According to DFT (r2SCAN), Mg2ZrTiO6 (C2/m) has a Mg-site bond length averaged over the 5 nearest neighbours of 2.124 angstrom.
At the DFT (r2SCAN) level, monoclinic magnesium scandium niobium oxide Mg2ScNbO6 (C2/m, #12) shows a Mg-site bond length averaged over the 5 nearest neighbours of 2.120 angstrom.